Calculated properties

[r²SCAN+rVV10] perovskite SrHfO3 with 1 Al for Hf and 1 interstitial H in 8 formula units, lowest arrangement found, stress-free, space group P1, pseudocubic axes a ≤ b ≤ c (remark: this method missed its lab check): soft-mode share of the a-axis lattice permittivity = 0.07
[r²SCAN+rVV10] perovskite compound BaSnO₃, (110) film at 0% biaxial strain, space group Pm-3m, pseudocubic axes a ≤ b (remark: this method missed its lab check; r2SCAN+rVV10 missed a lab check of how strain shifts anatase's soft mode): soft-mode share of the a-axis lattice permittivity = 0.33, relative contribution of the soft mode to the lattice dielectric constant along b = 0.33